Simulation summary

formula, symmetry, case, functional, specific surface energy [J/m^2]
NaCu4Sb2, "R-3m, no. 166", "(11-20) facet, film thickness 8.6 Å", PBE, 0.61